Co4GeSi (space group P-6m2)
functional: PBE
formation energy per atom: -0.2 eV atom⁻¹

CdTiO$_2$Se (space group P4/mmm, #123)
functional: MACE-MPA-0 (machine-learned potential)
formation energy per atom: -1.7 eV atom⁻¹